DFT results

## monoclinic ZrO2 in P21/c, C on O's site next to Hf on Zr's site
HSE06 results
remark: the host may rearrange around C_O(+4)
E_bind (positive if bound) for C_O⁴⁺ + Hf_Zr⁰ → (C_O–Hf_Zr)⁴⁺: -0.02 eV

## diamond cubic Si in Fd-3m, As on Si's site next to interstitial Si
HSE06 results
net spin moment at charge +3: 0 μB
net spin moment at charge +1: 0 μB

## orthorhombic Sr3Ni in #63
r2SCAN+rVV10 results
formation enthalpy: 0.10 eV per atom

## monoclinic Pb2CrF7 in #14, (011) facet, F-terminated, with F, F, Cr, F, Pb and F beneath
r2SCAN+U results
filled surface-state level above E_v: 0.71 eV
direction-averaged surface stress (tensile positive): -0.1 N/m